| formula | space group | system | functional | remark | substitution energy E_sub [eV] |
|---|---|---|---|---|---|
| TaWS₄ | P6̄m2 | antimony at the sulfur position (Sb(S)) (next to 3 W), site fraction 1/16 | PBE+D3(BJ) | - | 2.57 |
| WMo₃Se₂Te₆ | P3m1 | arsenic at the selenium position (As(Se)) (next to 3 W), site fraction 1/6 | MACE-MPA-0 (machine-learned potential) | doubtful: it includes the strain energy of another functional's geometry | 1.20 |
| NbMoN2 | P-6m2 | W substituting for Mo, 1 in 9 | r2SCAN+rVV10 | - | 0.37 |
| WMoO6 | P4mm | V substituting for W, 1 in 4 | r2SCAN meta-GGA | doubtful: the cell's symmetry or starting geometry may have kept it from a lower structure | 1.69 |
| InGa₃Te₂Se₂ | P3m1 | lead at the gallium position (Pb(Ga)) (site 2 of 3), site fraction 1/12 | DFT-LDA | doubtful: it includes the strain energy of another functional's geometry | 1.14 |
| delta-TiN | - | manganese at the titanium position (Mn(Ti)), site fraction 1/16 | DFT (PBEsol) | - | 3.61 |
| Mo2S2SeTe | P3m1 | Bi substituting for Se, 1 in 4 | PET-OMat-S+D3(BJ) (machine-learned potential) | - | 1.73 |
| HfTa4C5 | R-3m | Nb substituting for Hf, 1 in 4 | r2SCAN meta-GGA | - | 1.05 |